{"compound": "SrLaIn", "space_group": "Pnma", "method": "r²SCAN", "absorptive part of the interband relative permittivity at 3 eV": 9.2, "absorptive part of the interband relative permittivity at 5 eV": 5.6}
{"compound": "lead sulfide", "space_group": "Pm-3m", "method": "r²SCAN", "absorptive part of the interband relative permittivity at 3 eV": 22, "absorptive part of the interband relative permittivity at 5 eV": 8.5}